crystal, symmetry, case, theory, calculated largest energy gap near the Fermi level [eV], calculated occupied-unoccupied gap [eV]
rhombohedral ordered Mg0.4Cd0.6S, R-3m, -, DFT (PBEsol), 0.972, 0.972
YCu2BiO2Se2, P4mm, -, optB88-vdW, 0.498, 0.498
Hf2Sn3S4Se6, P3m1, "neutral Hf vacancy (next to 6 S), 45-atom cell", HSEsol, 0.259, 0.259
tetragonal Ga2S2Se, I4_1md, -, DFT-LDA, 2.139, 2.139